cubic ScPt₃(110)/cubic CrN(100) stack by r2SCAN+rVV10 → shortest distance across 2.08 Å, interface dipole 1.14 eV
KMgF₃(110)–In(101) interface by r2SCAN+rVV10 → spacing 2.54 Å
hexagonal Ti₃SiC₂(0001)/tetragonal Pr₂O₂Te(103) stack by r2SCAN+rVV10 (remark: this method failed a lab check: work of separation) → work of separation 2.09 J/m²
R-3c RhF3(10-14) on P21/c Ba3As14(010) by r2SCAN+rVV10 with HSE06 band edges → valence offset (film less substrate) -1.11 eV, conduction offset (film less substrate) 0.33 eV
InAs0.9375P0.0625/InAs0.1875P0.8125 on GaSb(110) by HSE06 + spin-orbit coupling → electron barrier from the first layer into the second 0.182 eV, hole barrier from the first layer into the second 0.201 eV, calculated first layer's gap 0.290 eV, calculated second layer's gap 0.673 eV
W(111) [Pm3̄n]/rhombohedral PdCoO₂(0001) stack by r2SCAN+rVV10 → work of separation 6.07 J/m², shortest distance across 2.50 Å, contact potential -0.13 eV
monoclinic SnNb₂O₆(100)/HfO₂(011) [Pbca] stack by r2SCAN+rVV10 → work of separation 0.99 J/m², shortest distance across 2.13 Å, interface dipole 0.12 eV
orthorhombic SrBi₂Ta₂O₉(110)/cubic Li₂O(111) heterointerface by r2SCAN+rVV10 with HSE06 band edges → valence offset (film less substrate) -0.90 eV, conduction offset (film less substrate) -3.83 eV
Ni₂Ga₃/InAlP₂(001) stack by r2SCAN with HSE06 band edges (remark: this method failed its lab check) → electron barrier 0.98 eV, hole barrier 1.25 eV
Pt(311)/GaN(101̄0) interface with Be on the Ga site, 2.02 × 10¹⁴ atoms per square centimeter by HSE06 (remark: an idealized interface; the same calculation in r2SCAN failed its lab check on Si and Ge) → energy relative to the main interface site (in place of Ga, in the interior of GaN) 1.78 eV, energy relative to the main interface site (in place of Ga, in the third atomic layer of GaN) 0.77 eV, energy relative to the main interface site (in place of Ga, in the first atomic layer of GaN) 0.00 eV
TiH₂/InAlP₂(001) stack by r2SCAN → interface energy 0.57 J/m²
cubic CuBr(100)/tetragonal Ga₂AsP(001) [zincblende (100)] heterointerface, lattice match 4 by HSE06 (remark: not checked against measurements) → valence offset (film less substrate) 0.35 eV, conduction offset (film less substrate) 0.76 eV